Crystal; Space group; Theory; Result
CrCuNaS3; P21/m, no. 11; r2SCAN meta-GGA; "average QTAIM charge of Na 0.88 e; average QTAIM charge of Cu 0.53 e; average QTAIM charge of Cr 1.40 e; average QTAIM charge of S -0.94 e"
IrCu2S4; Imma, no. 74; r2SCAN meta-GGA; "imaginary part of the interband dielectric function at 0.5 eV 55; imaginary part of the interband dielectric function at 0.75 eV 27; imaginary part of the interband dielectric function at 1 eV 20; imaginary part of the interband dielectric function at 1.25 eV 11; imaginary part of the interband dielectric function at 1.5 eV 9.3; imaginary part of the interband dielectric function at 2 eV 6.9"
Pd4Ba2GeAs3; P-4m2, no. 115; r2SCAN meta-GGA; "Ge quadrupolar coupling magnitude 60.5 MHz; highest Ge NQR frequency 10.1 MHz"
NH4MnPO4·H2O; Pnma, no. 62; HSE06 hybrid DFT; maximum absolute local magnetic moment on Mn (atomic-sphere integration) 4.23 Bohr magnetons
NaCeO5P; C2/c, no. 15; r2SCAN shifted to the HSE06 gap; "photon energy hν at the 1 per micron onset of direct absorption 4.24 eV; calculated optical absorption onset relative to E_g 0.23 eV; photon energy hν at the 10 per micron onset of direct absorption 4.51 eV; direct absorption coefficient at 589 nm 0.00 per μm; ideal PCE at 0.5 μm absorber thickness (direct transitions only) 0.0 %"
BiTl2SbS4; Imma, no. 74; r2SCAN+rVV10; "mean Bader basin volume V_Bader of Tl 28.0 Å^3; mean Bader basin volume V_Bader of Bi 22.6 Å^3; mean Bader basin volume V_Bader of Sb 21.3 Å^3; mean Bader basin volume V_Bader of S 26.7 Å^3"
Hf3YN4; P63/mmc, no. 194; HSE06 hybrid DFT; calculated band gap 0.0 eV
AmAgRaS3; C2/m, no. 12; r2SCAN+rVV10; "NN Ag–S separation 2.63 angstrom; NN Am–S separation 2.79 angstrom; NN Ra–S separation 3.14 angstrom"